Computed values

crystal & space group & method & net magnetization [μB per atom] \\
\hline
TaNi$_3$Pt$_4$ & #139 & r2SCAN & 0.00 \\
NaInTaCl$_6$ & #163 & r2SCAN+rVV10 & 0.11 \\
Ce & #63 & r2SCAN & 0.14 \\
Sc$_4$NbCo$_5$ & #123 & r2SCAN & 0.00 \\
MnSc$_2$CrO$_6$ & #14 & r2SCAN+U & 0.00 \\
ZrVMo & #74 & r2SCAN & 0.00 \\
Ce$_4$Pd$_{12}$Sn$_{25}$ & #204 & r2SCAN & 0.00 \\
Li4MnPdO6 & C2 & r2SCAN+U & 0.25 \\
AgZnF6 & P-31c & r2SCAN & 0.00 \\
WI$_2$Cl$_2$ & #65 & r2SCAN+U+rVV10 & 0.40 \\
Sr$_4$Zr$_4$O$_{11}$ & #1 & r2SCAN & 0.00 \\
Mg2MnWO6 & R3 & r2SCAN+U & 0.00 \\
LiCuScF$_6$ & #102 & r2SCAN & 0.00 \\
Ba$_5$Co$_4$MnO$_{14}$ & #4 & r2SCAN+U & 0.29 \\
Sr2CdNpO6 & P21/c & r2SCAN+U & 0.00 \\
Cs2LiFe3F12 & R-3m & r2SCAN+U & 0.28 \\
Y$_2$CoP & #11 & r2SCAN & 0.00 \\
CoNiCuAl & #216 & r2SCAN & 0.00 \\
Ce$_4$RuPt$_3$ & #25 & r2SCAN & 0.37 \\
GdCuAl$_3$ & #107 & r2SCAN & 0.00 \\
LiTl$_2$GdCl$_6$ & #2 & r2SCAN+rVV10 & 0.70 \\
Ca4UN4 & C2/m & r2SCAN & 0.00 \\
Ag$_2$PdIrF$_8$ & #2 & r2SCAN & 0.00 \\
RbEuCl$_3$ & #161 & r2SCAN+rVV10 & 1.40 \\
Hf4AlBi2 & #140 & r2SCAN & 0.28 \\
LaYScTe$_3$ & #11 & r2SCAN+rVV10 & 0.23 \\
Sr$_2$MnGaO$_5$ & #69 & r2SCAN+U & 0.00 \\
Fe$_5$Si & #123 & r2SCAN & 2.05 \\
SrPuF$_5$ & #15 & r2SCAN+U & 0.00 \\
Rb$_3$Ce$_2$ThTe$_6$ & #12 & r2SCAN+rVV10 & 0.00 \\
BaAgCu2F8 & I-4 & r2SCAN+U & 0.08 \\
AgCuSbO$_4$ & #74 & r2SCAN+U & 0.14 \\